Calculations on SnHf2O6 (space group I4/mmm, No. 139) (at 4 GPa) with HSE06@PBE yield a computed band gap of 3.25 eV.

Calculations on ordered SnS0.5Se0.5 (space group Pmn21, No. 31) (uniaxially strained by -1% along [001]) with HSE06 yield a computed band gap of 1.11 eV.

Calculations on LiC12 (space group P6/mmm, No. 191) with vdW-DF-C09 yield a computed band gap of 0.00 eV. Experimentally, it has a band gap of 0 eV (a metal, no gap).

With PBEsol, we obtain for ordered Hf0.5Ti0.5NbSi2 (space group Pm, No. 6) (+1.5% (100) biaxial strain) a computed band gap of 0.00 eV.

With HSE06, we obtain for a freestanding sheet of Sn3S2Se4 (in-plane εxx = εyy = +0.8%) a computed band gap of 1.60 eV.

With PBEsol0, we obtain for Sc2Ge2Te5 (space group P-3m1, No. 164) (uniaxially strained by +0.5% along [1-100]) a computed band gap of 1.67 eV.

With PBEsol, we obtain for SnPbTe2 (space group P4/mmm, No. 123) (uniaxially strained by +0.75% along [100]) a computed band gap of 0.00 eV.

With PBE, we obtain for ordered In0.5Ga0.5P0.5Sb0.5 (space group P3m1, No. 156) (+1.2% (0001) biaxial strain) a computed band gap of 0.00 eV.